DFT results

HfN (Fm-3m), Ge migration by the vacancy mechanism, on Hf's site, paired with a vacancy of Hf; r2SCAN meta-GGA (remark: this method missed its lab check); activation energy of diffusion at a fixed vacancy concentration: 2.98 eV
Pd2Si (P-62m), Fe migration by the vacancy mechanism, on Pd's site, paired with a vacancy of Pd; optB86b-vdW on r²SCAN geometries (remark: the same calculation in r2SCAN missed its lab check; a lower path may be missing); activation energy of diffusion at a fixed vacancy concentration: 0.93 eV
NbN (P-6m2, hexagonal), Zr diffusion by exchange with a vacancy, substituting for Nb, as a complex with a vacant Nb site; RPBE on r²SCAN geometries (remark: the same calculation in r2SCAN missed its lab check); activation energy of diffusion at a fixed vacancy concentration: 2.58 eV
ZrSi2 (Cmcm, orthorhombic), Cu diffusion by exchange with a vacancy, Si-site substitution with a V_Si partner, c < a < b setting; optB86b-vdW on r²SCAN geometries (remark: the same calculation in r2SCAN missed its lab check); activation energy of diffusion at a fixed vacancy concentration: 1.38 eV
RuSi (Pm-3m), V migration by the vacancy mechanism, on Si's site, paired with a vacancy of Si; PBEsol on r²SCAN geometries (remark: the same calculation in r2SCAN missed its lab check; the lone guest isn't fully relaxed; a moment differs between the k-meshes); activation energy of diffusion at a fixed vacancy concentration: 3.77 eV
TaN (P-62m), Ge migration by the vacancy mechanism, on Ta's site, paired with a vacancy of Ta; r2SCAN meta-GGA (remark: this method missed its lab check; may not be converged with the cell's size; a structure wasn't relaxed in its final electronic state); activation energy of diffusion at a fixed vacancy concentration: 4.29 eV
Nb4N3 (I4/mmm, tetragonal), Pt diffusion by exchange with a vacancy, substituting for Nb, as a complex with a vacant Nb site; RPBE on r²SCAN geometries (remark: the same calculation in r2SCAN missed its lab check); activation energy of diffusion at a fixed vacancy concentration: 2.91 eV
ZrC (Fm-3m, cubic), Zn diffusion by exchange with a vacancy, substituting for C, as a complex with a vacant C site; RPBE on r²SCAN geometries (remark: the same calculation in r2SCAN missed its lab check); activation energy of diffusion at a fixed vacancy concentration: 2.91 eV
Ta2N (P-31m, trigonal), Sb diffusion by exchange with a vacancy, substituting for Ta, as a complex with a vacant Ta site; RPBE on r²SCAN geometries (remark: the same calculation in r2SCAN missed its lab check); activation energy of diffusion at a fixed vacancy concentration: 2.72 eV
TiSi2 (Cmcm), V migration by the vacancy mechanism, on Ti's site, paired with a vacancy of Ti, axes a < c < b; r2SCAN meta-GGA (remark: this method missed its lab check; an upper bound); activation energy of diffusion at a fixed vacancy concentration: 4.85 eV
NbB2 (P6/mmm, hexagonal), W diffusion by exchange with a vacancy, substituting for Nb, as a complex with a vacant Nb site; RPBE on r²SCAN geometries (remark: the same calculation in r2SCAN missed its lab check); activation energy of diffusion at a fixed vacancy concentration: 5.39 eV
TiB2 (P6/mmm), Ir migration by the vacancy mechanism, on Ti's site, paired with a vacancy of Ti; PBEsol on r²SCAN geometries (remark: the same calculation in r2SCAN missed its lab check; may not be converged with the cell's size); activation energy of diffusion at a fixed vacancy concentration: 4.85 eV
NbC (Fm-3m, cubic), Pt diffusion by exchange with a vacancy, substituting for Nb, as a complex with a vacant Nb site; optB86b-vdW on r²SCAN geometries (remark: the same calculation in r2SCAN missed its lab check); activation energy of diffusion at a fixed vacancy concentration: 3.53 eV
Ti2N (P42/mnm, tetragonal), Ca diffusion by exchange with a vacancy, substituting for Ti, as a complex with a vacant Ti site; RPBE on r²SCAN geometries (remark: the same calculation in r2SCAN missed its lab check); activation energy of diffusion at a fixed vacancy concentration: 1.93 eV
ScAl (Pm-3m, cubic), Pd diffusion by exchange with a vacancy, substituting for Al, as a complex with a vacant Al site; optB86b-vdW on r²SCAN geometries (remark: the same calculation in r2SCAN missed its lab check; the whole cell distorts, so it may depend on the cell's size; an upper bound); activation energy of diffusion at a fixed vacancy concentration: 2.33 eV
OsAl (Pm-3m, cubic), vanadium diffusion by exchange with a vacancy, from substitutional V on the Os sublattice plus an Os vacancy, the most stable pair having V on an Al site; r2SCAN meta-GGA (remark: this method missed its lab check; an upper bound); activation energy of diffusion at a fixed vacancy concentration: 2.23 eV
Ni2Si (Pnma, orthorhombic), Mo diffusion by exchange with a vacancy, substitutional on the Ni site, paired with a Ni vacancy, b < a < c setting; RPBE on r²SCAN geometries (remark: the same calculation in r2SCAN missed its lab check); activation energy of diffusion at a fixed vacancy concentration: 1.52 eV
V2N (P-31m, trigonal), Y diffusion by exchange with a vacancy, substituting for V, as a complex with a vacant V site; optB86b-vdW on r²SCAN geometries (remark: the same calculation in r2SCAN missed its lab check); activation energy of diffusion at a fixed vacancy concentration: 2.10 eV
TaB2 (P6/mmm, hexagonal), K diffusion by exchange with a vacancy, substituting for Ta, as a complex with a vacant Ta site; r2SCAN meta-GGA (remark: this method missed its lab check; the ideal crystal is unstable in this method); activation energy of diffusion at a fixed vacancy concentration: 6.43 eV
MoP (P-6m2), Ca migration by the vacancy mechanism, on Mo's site, paired with a vacancy of Mo; optB86b-vdW on r²SCAN geometries (remark: the same calculation in r2SCAN missed its lab check; a structure wasn't relaxed in its final electronic state); activation energy of diffusion at a fixed vacancy concentration: 3.69 eV
RuTi (Pm-3m, cubic), Ir diffusion by exchange with a vacancy, substituting for Ru, as a complex with a vacant Ru site; PBEsol on r²SCAN geometries (remark: the same calculation in r2SCAN missed its lab check; an upper bound); activation energy of diffusion at a fixed vacancy concentration: 4.40 eV
Ru2Al3 (I4/mmm), Ag migration by the vacancy mechanism, on Ru's site, paired with a vacancy of Ru; optB86b-vdW on r²SCAN geometries (remark: the same calculation in r2SCAN missed its lab check; an upper bound); activation energy of diffusion at a fixed vacancy concentration: 2.97 eV
NiSi2 (Fm-3m, cubic), La diffusion by exchange with a vacancy, substituting for Si, as a complex with a vacant Si site; PBEsol on r²SCAN geometries (remark: the same calculation in r2SCAN missed its lab check; an upper bound); activation energy of diffusion at a fixed vacancy concentration: -1.05 eV
Ni2Al3 (P-3m1, trigonal), Ru diffusion by exchange with a vacancy, substituting for Al, as a complex with a vacant Al site; PBEsol on r²SCAN geometries (remark: the same calculation in r2SCAN missed its lab check); activation energy of diffusion at a fixed vacancy concentration: 0.99 eV